r²SCAN gives the Al2 Co1 Fe4 (01-18) surface (R-3m) a surface energy of 2.22 J/m².